DFT results

HSE06 run on Cs2LiAs in Cmcm finished: calculated electronic band gap = 1.43 eV
PBE run on Ti2VB6 in P6/mmm finished: magnetic moment per atom = 0.00 Bohr magnetons per atom
HSE06 run on lithium lutetium yttrium oxide (Li2LuYO4) in Pmc21, #26 finished: calculated electronic band gap = 6.30 eV
HSE06 run on cubic perovskite CsHgF3 finished: calculated minimum direct band gap = 4.85 eV